Simulation summary

* orthorhombic Ni$_{3}$Cu$_{13}$ (space group No. 38): r2SCAN nearest neighbours (Ni–Ni) 2.47 Å, nearest neighbours (Ni–Cu) 2.48 Å, nearest neighbours (Cu–Cu) 2.49 Å
* orthorhombic ErPt$_{3}$Al$_{5}$ (space group No. 62): r2SCAN elastic constant (C11) 196 GPa, elastic constant (C12) 113 GPa, elastic constant (C13) 120 GPa, elastic constant (C22) 224 GPa, elastic constant (C23) 106 GPa, elastic constant (C33) 203 GPa
* monoclinic CaTaF$_{7}$ (calcium heptafluorotantalate) (space group No. 11): r2SCAN field gradient Vzz (Ca) -0.91 ×10²¹ V/m², field gradient's asymmetry (Ca) 0.13, quadrupole coupling size (Ca) 0.899 MHz, highest NQR line (Ca) 0.192 MHz, field gradient Vzz (Ta) -8.09 ×10²¹ V/m², field gradient's asymmetry (Ta) 0.17
* tetragonal MgHf$_{4}$Zr$_{5}$ (space group No. 123): r2SCAN electrons per atom (filled shells, Hf 5d) 3.0, band centre from the Fermi level (filled shells, Hf 5d) -1.51 eV, electrons per atom (filled shells, Zr 4d) 3.2, band centre from the Fermi level (filled shells, Zr 4d) -1.41 eV